Simulation summary

A Mo atom (in ClMo; bonded to Cl, and to 4 Mo of the surface) of reacted MoCl5 (split into ClMo (on Mo) and 4 × Cl (on Mo)) on clean Mo(110) surface (θ = 0.89 nm⁻²) was studied in r2SCAN on r2SCAN+rVV10 geometries (remark: other products may be lower), where its Bader effective charge of molybdenum in the ground state equals 0.49 e, its net Bader charge of the core-ionized molybdenum atom, core-hole charge included equals 0.08 e and its number of electrons gained by the adsorbate on core-hole formation from Bader analysis, which overestimates the charge transfer equals 1.35.